amorphous indium gallium zinc oxide with an atomic ratio of In:Ga:Zn = 2:3:1, O atom (neighbours Ga at 1.82 Å (which has 4 O), In at 2.10 Å (6 O), In at 2.17 Å (3 O); 2.78 Å from the defect) at an O vacancy with one H 3.0 Å away (charge 0; as H on metal; the missing O was bonded to 2 Ga and 1 Zn; the metals nearest to the vacant site are Zn at 2.1 Å, In at 2.1 Å, In at 2.5 Å, Ga at 3.2 Å and Ga at 3.6 Å) / LAK on r²SCAN geometries (remark: not checked against measurements; a learned potential made the glass; this form is never the stable one in HSE06) / ¹⁷O isotropic hyperfine coupling constant -66.8 MHz / principal ¹⁷O HFCC (smallest in magnitude) -57.0 MHz / ¹⁷O hyperfine tensor eigenvalue of second-largest magnitude -57.2 MHz / largest-magnitude principal value of the ¹⁷O hyperfine tensor -86.2 MHz